Calculated properties

Q: What does rev-vdW-DF2//r²SCAN+rVV10 give for the reaction SiMe3(NMe2) → SiC5H15N(H)* (in which the surface's O-H bond parts, with what it took from the surface in brackets; SiMe3(NMe2) = (dimethylamino)trimethylsilane) on native-oxide model for ruthenium consisting of a disordered RuO$_2$ layer on Ru(0001) with 3.8 OH per square nanometre (1.57 nm² supercell) (remark: not checked against measurements; its electronic state is in doubt; one patch of a glass that a learned potential made)?
A: The E(adsorbed products) − E(separated reactants) is -1.32 eV.

Task: estimate the ωB97M-V//r²SCAN+rVV10 result for the reaction O-H* + (O)2Si(SiCl3)Cl* → (O)3Si(SiCl3)* + HCl (later ligand exchange; following O-H* + Si2Cl6 → O-Si(SiCl3)Cl2* + HCl and then O-H* + O-Si(SiCl3)Cl2* → (O)2Si(SiCl3)Cl* + HCl; the grafted Si is bonded to two O of the surface; SiCl3 = trichlorosilyl) on amorphous SiO$_2$ with 4.1 OH groups per square nanometer (1.45 nm² surface cell) (remark: not checked against measurements; may be largely strain; one patch of a glass that a learned potential made).
Answer: net reaction energy to the desorbed, separated products 2.06 eV, reaction energy with products still adsorbed 1.83 eV and energy needed to release the adsorbed product into the gas phase 0.23 eV

Task: estimate the RPBE//r²SCAN+rVV10 result for the etch step (*Ge)2(*GeCl)SiCl → the surface without it + SiCl2(g) (SiCl2 leaving, with its neighbour's Cl) on Si0.5Ge0.5(100)-(2×1), with one Cl on each dimer atom (at the Si that starts bonded to Cl at 2.04, Ge at 2.38, Ge at 2.39 and Ge at 2.46 Å, whose 2.39 Å bond breaks, whose 2.38 Å bond breaks, whose 2.46 Å bond breaks, 1.22 nm² cell) (remark: r2SCAN+rVV10 missed its lab check on desorption; for the first to leave a perfect terrace; one random arrangement of the alloy).
Answer: rxn energy (to sep. products) 2.41 eV and energy required to desorb the volatile reaction product -0.26 eV

Q: What does ωB97M-V//r²SCAN+rVV10 give for the etch step HBr(g) → Br (on 3 In) + H (on 1 O) (HBr splitting its H-Br bond, starting over In and O) on clean bixbyite In$_2$O$_3$(111) (1.78 nm² surface cell) (remark: not checked against measurements)?
A: The energy change from the separated reactants to the product is -3.11 eV.

Task: estimate the rev-vdW-DF2 result for the reaction W(CH$_3$)* + O* → W(CH$_2$)* + OH* on the W(110) surface (remark: this method puts whole depositions too far uphill).
Answer: reaction energy with each species adsorbed separately 0.88 eV

Task: estimate the RPBE//rev-vdW-DF2 result for the reaction ZnF* + H* → Zn* + HF* on Ru(0001) (remark: this method puts whole depositions too far uphill).
Answer: reaction energy with each species adsorbed separately 1.03 eV

Q: What does HSE06-D3(BJ)//r²SCAN+rVV10 with a ωB97M-V cluster correction give for the reaction AsH2* + H* → AsH* + H2(g) (elimination from an adsorbed fragment; the group's H leaves with the other site's H, and its As atom bonds to that site) at the two atoms of one dimer (Si-AsH2 and Si-H) on H-terminated Si(001)-(2×1) except at the reaction site (2.36 nm² surface cell) (remark: not checked against measurements)?
A: The net reaction energy to the desorbed, separated products is 1.08 eV, the reaction energy with products still adsorbed is 1.00 eV and the energy needed to release the adsorbed product into the gas phase is 0.08 eV.

Q: What does HSE06-D3(BJ)//r²SCAN+rVV10 give for the reaction O-[C4H12NSi]* + WCl5 → O-WCl4* + [C4H12NSi]Cl at a full inhibitor layer of bis(dimethylamino)dimethylsilane (bound by SiMe2(NMe2)2 + H* → SiC4H12N* + C2H7N; 1.8 per nm²) on amorphous Al$_2$O$_3$ surface bearing 7.2 OH groups per nm² (1.11 nm² supercell) (remark: not checked against measurements; one patch of a glass that a learned potential made; the slab has a lower form)?
A: The E(adsorbed products) − E(separated reactants) is -1.52 eV and the E(separated products) − E(separated reactants) is -0.91 eV.

Q: What does RPBE//r²SCAN+rVV10 give for the reaction Ru(tmm)(CO)3 → Ru(tmm)(CO)2* + CO* (with further changes of bonds; Ru(tmm)(CO)3 = tricarbonyl(trimethylenemethane)ruthenium) on clean (001) surface of C54-type TiSi$_2$ (1.57 nm² supercell) (remark: not checked against measurements; other bonds change too; the slab has a lower form)?
A: The energy change from isolated reactants to adsorbed products, surface annealed is -1.31 eV.

Task: estimate the r²SCAN+rVV10//rev-vdW-DF2 result for the reaction Mo(CH2CHCH2)Cp(CO)* → Mo(CH2CHCH2)(Cp)* + CO* on Mo(110) (remark: this method puts whole depositions too far uphill).
Answer: reaction energy with each species adsorbed separately 0.22 eV

Q: What does r²SCAN+rVV10//rev-vdW-DF2 give for the reaction Rh(CH3)F5* → RhF5* + CH3* on Rh(111) (remark: this method puts whole depositions too far uphill; the energy of spin polarization is rev-vdW-DF2's; the slab's lower magnetic state isn't used)?
A: The reaction energy with each species adsorbed separately is -1.00 eV.

Q: What does rev-vdW-DF2//r²SCAN+rVV10 give for the reaction O-H* + O-Hf(C5H5)(NMe2)2* → (O)2Hf(C5H5)(NMe2)* + HNMe2 (later ligand exchange; following O-H* + HfCp(NMe2)3 → O-Hf(C5H5)(NMe2)2* + HNMe2; the grafted Hf is bonded to one O and one OH of the surface) on amorphous HfO$_2$ with 6.7 OH groups per square nanometer (1.19 nm² surface cell) (remark: not checked against measurements; one patch of a glass that a learned potential made)?
A: The net reaction energy to the desorbed, separated products is -0.52 eV and the reaction energy with products still adsorbed is -0.24 eV.

Task: estimate the RPBE//r²SCAN+rVV10 result for the reaction Cl* + H2 → H* + HCl on Cu(100), with half a layer of Cl in fourfold hollows (c(2×2)) (1.01 nm² supercell) (remark: not checked against measurements).
Answer: E(adsorbed products) − E(separated reactants) 0.54 eV, E(separated products) − E(separated reactants) 0.42 eV and energy cost of desorbing the volatile by-product -0.13 eV

Q: What does rev-vdW-DF2 give for the reaction OH* → H* + O* on Si-terminated MnP-type RhSi(011) (axes b < a < c) (remark: not checked against measurements)?
A: The reaction energy with each species adsorbed separately is 1.08 eV.

Task: estimate the optB88-vdW//rev-vdW-DF2 result for the reaction AlH(CH3)2Cl* → AlH(CH3)2* + Cl* on Al-terminated γ-TiAl(110) (remark: this method puts whole depositions too far uphill; a bond is so stretched that an adsorbate may be little more than its pieces).
Answer: reaction energy with each species adsorbed separately 0.11 eV

Task: estimate the optB88-vdW//rev-vdW-DF2 result for the reaction AlH3* + CoCl2* → AlH3Cl* + CoCl* on Al/Co-terminated CoAl(110) (remark: this method puts whole depositions too far uphill; the program warned about an electronic state).
Answer: reaction energy with each species adsorbed separately -0.46 eV

Q: What does ωB97M-V//r²SCAN+rVV10 give for the reaction [C2H5O]* + MoO2Cl2 → Cl* + [C2H5O]MoO2Cl at a full inhibitor layer of ethanol (bound by EtOH + OH* → C2H5O* + H2O; 4.5 per nm²), less one molecule per cell, on monoclinic ZrO$_2$($\bar{1}$11), hydroxylated (4.5 bridging OH per nm²) (1.33 nm² supercell) (remark: not checked against measurements)?
A: The E(separated products) − E(separated reactants) is -0.31 eV.

Task: estimate the r²SCAN+rVV10//rev-vdW-DF2 result for *COH → *CO + *H on the Al/Sc-terminated Al$_3$Sc(111) facet (remark: not checked against measurements).
Answer: reaction energy with each species adsorbed separately -0.95 eV

Q: What does RPBE//rev-vdW-DF2 give for the reaction Ti(CH3NCH2)(N(CH3)2)Cl2* → Ti(N(CH3)2)Cl2* + CH3NCH2* on N/Ti-terminated TiN(100) (remark: this method puts whole depositions too far uphill)?
A: The reaction energy with each species adsorbed separately is 0.88 eV.

Q: What does ωB97M-V//r²SCAN+rVV10 give for the reaction C3H8Cl2NSi* + H* → C3H9Cl2NSi at a full inhibitor layer of trichloro(propyl)silane (bound by Si(nPr)Cl3 + H* → SiC3H7Cl2* + HCl; 2.6 per nm²) on a-Si$_3$N$_4$ with 4.3 NH$_2$/nm² and 4.3 NH/nm² (1.16 nm² supercell) (remark: r2SCAN+rVV10 missed its lab check on layers' densities and losses; its edge-sharing tetrahedra may be unusually reactive; one patch of a glass that a learned potential made; other bonds change too; the slab has a lower form)?
A: The ΔE$_{rxn}$ (adsorbed products) is 2.41 eV, the ΔE$_r$ (gaseous product desorbed) is 3.46 eV and the energy cost of desorbing the volatile by-product is 1.05 eV.

Q: What does rev-vdW-DF2 give for the SiCl$_2$* → SiCl* + Cl* step on the Ni-terminated δ-Ni$_2$Si(100) slab (axes b < a < c) (remark: not checked against measurements)?
A: The reaction energy with each species adsorbed separately is -0.13 eV.

Q: What does r²SCAN+rVV10//rev-vdW-DF2 give for the surface reaction PF_ads → F_ads + P_ads on the Si termination of PtSi(011) (cell parameters b < a < c) (remark: not checked against measurements)?
A: The reaction energy with each species adsorbed separately is -1.45 eV.

Task: estimate the RPBE//rev-vdW-DF2 result for the reaction Ni(iPr-amd)* → Ni* + iPr-amd* on Al/Ni-terminated NiAl(110) (iPr-amd: N,N'-diisopropylacetamidinate) (remark: this method puts whole depositions too far uphill).
Answer: reaction energy with each species adsorbed separately 0.54 eV

Task: estimate the RPBE//rev-vdW-DF2 result for surface decomposition of SiHI$_3$* to SiHI$_2$* + I* on the Si termination of NbSi$_2$(10$\bar{1}$2) (remark: not checked against measurements; an adsorbate has partly split).
Answer: reaction energy with each species adsorbed separately -0.88 eV

Task: estimate the rev-vdW-DF2 result for CH$_3$N(CH$_3$)CH$_2$CHN(CH$_3$)CH$_3$(a) → CH$_3$N(CH$_3$)CH$_2$CN(CH$_3$)CH$_3$(a) + H(a) on the Ni(111) facet (remark: not checked against measurements).
Answer: reaction energy with each species adsorbed separately -0.22 eV

Task: estimate the r²SCAN+rVV10//rev-vdW-DF2 result for the reaction Al(C2H5)2(acac)* → Al(C2H5)2* + acac* on Al-terminated RuAl(100) (acac: acetylacetonate) (remark: this method puts whole depositions too far uphill).
Answer: reaction energy with each species adsorbed separately 1.78 eV

Task: estimate the rev-vdW-DF2 result for the reaction NH2* → NH* + H* on Si-terminated IrSi(011) (axes b < a < c) (remark: not checked against measurements).
Answer: reaction energy with each species adsorbed separately 1.06 eV

Task: estimate the rev-vdW-DF2 result for the reaction cyclo[CH(SiI)CHCHCHCH]* → cyclo[CH(Si)CHCHCHCH]* + I* on Si-terminated hexagonal MoSi2(10-11) (remark: not checked against measurements; the surface itself rearranges).
Answer: reaction energy with each species adsorbed separately -0.53 eV

Q: What does rev-vdW-DF2 give for the reaction CHOH* → CH* + OH* on Ir(111) precovered with 7.8 CH per nm² (surface cell area 1.03 nm²) (remark: not checked against measurements)?
A: The reaction energy with each species adsorbed separately is 0.00 eV.

Task: estimate the r²SCAN+rVV10//rev-vdW-DF2 result for the reaction COOH* → CO2* + H* on Al/Rh-terminated RhAl(110) (remark: not checked against measurements).
Answer: reaction energy with each species adsorbed separately 0.00 eV

Task: estimate the optB88-vdW//r²SCAN+rVV10 result for the reaction [C2H3O2]H* + Ru(EtCp)2 → [C2H3O2]Ru(EtCp)* + EtCpH (Ru(EtCp)2 = bis(ethylcyclopentadienyl)ruthenium) at a full inhibitor layer of acetic acid (bound by AcOH + OH* → C2H3O2* + H2O; 3.9 per nm²), less one molecule per cell, on amorphous Ta$_2$O$_5$ surface bearing 4.7 OH groups per nm² (1.27 nm² supercell) (remark: not checked against measurements; one patch of a glass that a learned potential made; the slab has a lower form).
Answer: E(adsorbed products) − E(separated reactants) -0.56 eV and E(separated products) − E(separated reactants) 0.58 eV